Crystal, Space group, System, Method, N(E) within ~0.4 eV of EF [states/eV per atom]
TiNiAl5, R3m, "titanium-site hafnium, 1-in-4 replacement", LDA, 0.529